With HSE12s, we obtain for LiSnBr3 (P21/m) (+2.25% shear strain between [100] and [010]) a calculated band gap of 3.26 eV.
Calculations on BaLa2Se3 (P-3m1) with HSE06 yield a calculated band gap of 0.00 eV.
Calculations on Ca3AuAl3Si2 (P-62m) (on the lattice of Ca3NiAl3Si2) with HSE06 yield a calculated band gap of 0.00 eV.
Calculations on CsRbHOBr (Cm) with SCAN0 (remark: doubtful: the cells may differ in a second way, such as a distortion that only some of them made, so their differences needn't come from the stated change) yield a calculated band gap of 5.65 eV.